Calculated properties

| Compound | Case | Theory | Remark | Initial-state O 1s binding-energy shift (relative to its element's mean in the defect-free film) [eV] | Initial-state O 1s binding-energy shift (relative to the same atom without the defect) [eV] |
|---|---|---|---|---|---|
| am-InGaZnO₄ | O atom (bonded to 2 In and 1 Ga; 2.43 Å from the defect) at interstitial H (charge -1; as a hydroxyl; nearest metals Ga at 2.5 Å, In at 2.6 Å, Zn at 2.8 Å, Zn at 2.9 Å and In at 3.1 Å) | r2SCAN meta-GGA | not checked against measurements; a learned potential made the glass; it may ionize in a larger cell; metals trap two of the electrons, and in HSE06 such forms are almost never as stable as charge +1; without the cell's charged background, about 0.2 eV higher per unit of positive charge; with the core hole its sign may differ | -0.09 | 0.04 |